Formula, Space group, System, Functional, Remark, Result
Ca₅Au₃, I4/mcm, cell and coordinates from the r²SCAN meta-GGA, HSE06, -, "product of bulk resistivity and electron mean free path for current along a, with constant mean free path 22.5 ×10⁻¹⁶ Ω m²; ρ₀λ product along c (constant mean free path approximation) 24.8 ×10⁻¹⁶ Ω m²; ρλ product (constant mean free path, from the direction-averaged conductivity) 23.2 ×10⁻¹⁶ Ω m²"
fcc Ba, -, cell and coordinates from the r²SCAN meta-GGA, r2SCAN + SOC, the lattice has imaginary phonons at 295 K in one or more functionals, ρ₀λ product (constant mean free path approximation) 40.4 ×10⁻¹⁶ Ω m²
ScPdZn, Cmcm, "DFT-r2SCAN optimised structure, a0 < c0 < b0", r2SCAN + SOC, -, "product of bulk resistivity and electron mean free path for current along a, with constant mean free path 10.5 ×10⁻¹⁶ Ω m²; (ρ₀λ)_b, constant mean free path 13.6 ×10⁻¹⁶ Ω m²; ρ₀λ product along c (constant mean free path approximation) 14.3 ×10⁻¹⁶ Ω m²; ρλ product (constant mean free path, from the direction-averaged conductivity) 12.6 ×10⁻¹⁶ Ω m²"
Ni₂ScAl, Fm3̄m, cell and coordinates from the r²SCAN meta-GGA, LAK, -, ρ₀λ product (constant mean free path approximation) 9.06 ×10⁻¹⁶ Ω m²
Be₄B, P4/nmm, cell and coordinates from the r²SCAN meta-GGA, PBEsol, -, "product of bulk resistivity and electron mean free path for current along a, with constant mean free path 11.5 ×10⁻¹⁶ Ω m²; ρ₀λ product along c (constant mean free path approximation) 25.3 ×10⁻¹⁶ Ω m²; ρλ product (constant mean free path, from the direction-averaged conductivity) 14.0 ×10⁻¹⁶ Ω m²"
Zr2Ag, I4/mmm, r2SCAN structure, r2SCAN, -, "product of bulk resistivity and electron mean free path for current along a, with constant mean free path 17.8 ×10⁻¹⁶ Ω m²; ρ₀λ product along c (constant mean free path approximation) 15.6 ×10⁻¹⁶ Ω m²; ρλ product (constant mean free path, from the direction-averaged conductivity) 17.0 ×10⁻¹⁶ Ω m²"
C49 TiSi₂, -, -, LAK, not checked against measurements, "product of bulk resistivity and electron mean free path for current along a, with constant mean free path 18.7 ×10⁻¹⁶ Ω m²; (ρ₀λ)_b, constant mean free path 43.4 ×10⁻¹⁶ Ω m²; ρ₀λ product along c (constant mean free path approximation) 17.7 ×10⁻¹⁶ Ω m²; directionally averaged resistivity–mean free path product, constant-λ approximation 22.6 ×10⁻¹⁶ Ω m²"
TlS, R-3m, r2SCAN structure, r2SCAN, "without dispersion, so weakly bound layers or chains may lie too far apart; its Fermi surface is small, so slight doping could change this greatly; it has a gap, or nearly one, in some functional, so may be no metal", "product of bulk resistivity and electron mean free path for current along a, with constant mean free path 570 ×10⁻¹⁶ Ω m²; ρ₀λ product along c (constant mean free path approximation) 161 ×10⁻¹⁶ Ω m²; ρλ product (constant mean free path, from the direction-averaged conductivity) 308 ×10⁻¹⁶ Ω m²"
HfOsP, P6̄2m, cell and coordinates from the r²SCAN meta-GGA, HSE06, -, "product of bulk resistivity and electron mean free path for current along a, with constant mean free path 28.4 ×10⁻¹⁶ Ω m²; ρ₀λ product along c (constant mean free path approximation) 10.0 ×10⁻¹⁶ Ω m²; ρλ product (constant mean free path, from the direction-averaged conductivity) 17.6 ×10⁻¹⁶ Ω m²"
rock-salt SnP, -, -, RPBE, not checked against measurements, ρ₀λ product (constant mean free path approximation) 9.36 ×10⁻¹⁶ Ω m²
Al5W, P6322, r2SCAN structure, r2SCAN, -, "product of bulk resistivity and electron mean free path for current along a, with constant mean free path 22.9 ×10⁻¹⁶ Ω m²; ρ₀λ product along c (constant mean free path approximation) 29.0 ×10⁻¹⁶ Ω m²; ρλ product (constant mean free path, from the direction-averaged conductivity) 24.6 ×10⁻¹⁶ Ω m²"
HfPtGa, P6̄2c, cell and coordinates from the r²SCAN meta-GGA, r2SCAN + SOC, -, "product of bulk resistivity and electron mean free path for current along a, with constant mean free path 100 ×10⁻¹⁶ Ω m²; ρ₀λ product along c (constant mean free path approximation) 24.8 ×10⁻¹⁶ Ω m²; ρλ product (constant mean free path, from the direction-averaged conductivity) 49.7 ×10⁻¹⁶ Ω m²"
LiGa, Fd3̄m, cell and coordinates from the r²SCAN meta-GGA, r2SCAN + SOC, -, ρ₀λ product (constant mean free path approximation) 79.8 ×10⁻¹⁶ Ω m²
LaCu₂Ge₂, I4/mmm, cell and coordinates from the r²SCAN meta-GGA, PBEsol, -, "product of bulk resistivity and electron mean free path for current along a, with constant mean free path 17.0 ×10⁻¹⁶ Ω m²; ρ₀λ product along c (constant mean free path approximation) 13.0 ×10⁻¹⁶ Ω m²; ρλ product (constant mean free path, from the direction-averaged conductivity) 15.4 ×10⁻¹⁶ Ω m²"
Bi₂Nb₃S₆, P6₃/mcm, cell and coordinates from the r²SCAN meta-GGA, LAK, -, "product of bulk resistivity and electron mean free path for current along a, with constant mean free path 28.5 ×10⁻¹⁶ Ω m²; ρ₀λ product along c (constant mean free path approximation) 53.2 ×10⁻¹⁶ Ω m²; ρλ product (constant mean free path, from the direction-averaged conductivity) 33.7 ×10⁻¹⁶ Ω m²"
monoclinic TaS₃, -, "geometry optimized at the r²SCAN level, axis convention b < a < c", HSE06, "without dispersion, so weakly bound layers or chains may lie too far apart", "ρλ product (constant mean free path, from the direction-averaged conductivity) 67.0 ×10⁻¹⁶ Ω m²"